Calculated properties

| compound | symmetry | case | theory | d$_{min}$(Si–Ga), q = +2 [angstrom] | d$_{min}$(Si–Ga), q = 0 [angstrom] | d$_{min}$(Si–Ga), q = -2 [angstrom] |
|---|---|---|---|---|---|---|
| luzonite AlGa$_3$As$_4$ | P-43m, No. 215 | interstitial silicon, an ordered alloy | DD-RSH-CAM | 2.64 | 2.28 | 2.32 |